[rev-vdW-DF2] Mo1 Re1 S2 Se2, sheet: DOS near EF (about ±0.2 eV) = 0.514 states/eV per atom
[r2SCAN] Al4 Bi2 P1 Sb1 (space group P3m1): DOS near EF (about ±0.2 eV) = 0.025 states/eV per atom, isotropic shear modulus μ (Hill approximation) = 29.66 GPa, VRH-averaged elastic modulus E = 75.26 GPa, stiffness matrix element C11 = 96.05 GPa, stiffness matrix element C12 = 36.76 GPa, stiffness matrix element C13 = 26.05 GPa
[PBE] TaNb3Bi4 (space group Pmm2), -1% uniaxial strain along [001]: DOS near EF (about ±0.2 eV) = 0.300 states/eV per atom, elastic strain energy = 0.619 meV per atom, applied uniaxial stress (σ > 0 for tension) = -0.828 GPa
[PBEsol] TiMoN (titanium molybdenum nitride) (space group I4̄m2), -1% uniaxial strain along [001]: DOS near EF (about ±0.2 eV) = 0.537 states/eV per atom, elastic strain energy = 0.889 meV per atom, applied uniaxial stress (σ > 0 for tension) = -2.287 GPa
[PBE] TaWO4 (space group Cmmm): DOS near EF (about ±0.2 eV) = 0.510 states/eV per atom
[LDA] Co2PdFe (space group P21/m), -2.25% biaxial strain in the (001) plane: DOS near EF (about ±0.2 eV) = 1.113 states/eV per atom, degree of spin polarisation around EF = -59.04 %, largest single-site spin moment (m_max) = 2.460 μ_B
[rev-vdW-DF2] Pd₃Bi₂AlCl₂ (palladium bismuth aluminum chloride) (space group I4̄m2), at 2 GPa: DOS near EF (about ±0.2 eV) = 0.309 states/eV per atom
[r2SCAN+D3(BJ)-ATM+SOC] VNbN (vanadium niobium nitride) (space group P3m1): DOS near EF (about ±0.2 eV) = 0.470 states/eV per atom, average Fermi velocity = 4.703 10⁵ m/s
[WC] Br1 N1 Ti2 (space group P6̄m2): DOS near EF (about ±0.2 eV) = 0.637 states/eV per atom, average Fermi velocity = 2.528 10⁵ m/s
[PBEsol] potassium graphitide (space group P6/mmm): DOS near EF (about ±0.2 eV) = 0.224 states/eV per atom
[PBE] Ir7Ni (space group C2/m), -1.2% biaxial strain in the (100) plane: DOS near EF (about ±0.2 eV) = 1.040 states/eV per atom
[PBE+D3] Tl-1201 (Ba₂CuTlO₅), +3% biaxial strain in the (001) plane, other dimensions held (remark: doubtful): DOS near EF (about ±0.2 eV) = 0.667 states/eV per atom